DFT results

With r2SCAN, we obtain for N on Si's site near the interface of pseudomorphic Si0.75Ge0.25 on Si(001) (0.3 Å into the Si0.75Ge0.25 from interface 1) (remark: one site in one model; one charge is only metastable; the same calculation in HSE06 missed its lab check) a (+1/0) charge transition level above the VBM of Si$_{0.75}$Ge$_{0.25}$ of -0.18 eV.

With r2SCAN, we obtain for interstitial H near the interface of nitrided SiO2 on Si0.75Ge0.25(110) strained to Si (5.1 Å into the amorphous SiO2 from interface 2, bonded to 1 O at charge +1, bonded to 1 Si at charge -1) (remark: one site in one model; its depth differs with its charge; the same calculation in HSE06 missed its lab check) a (+1/-1) charge transition level above the VBM of Si$_{0.75}$Ge$_{0.25}$ of 0.18 eV.